Crystal, Symmetry, Method, Remark, ΔHf [eV per atom]
BaZnO2, Cmcm, r2SCAN, -, -2.3
GaAlNP, R3m, PBEsol, -, -0.4
ordered SnSe0.75Te0.25, Pmmm, PET-MAD-S 1.6 (machine-learned potential), -, -0.4
Sc4GeO8, C2/m, r2SCAN+D3(BJ), doubtful: it includes the strain energy of another functional's geometry, -3.3
Nb2Pt, I4/mcm, r2SCAN, -, -0.5
Li4AgNI2, Immm, rev-vdW-DF2, -, -0.9
CaInO2Br, C2/m, r2SCAN, -, -2.3
SrSn2Ge2, P-3m1, SG4, -, -0.3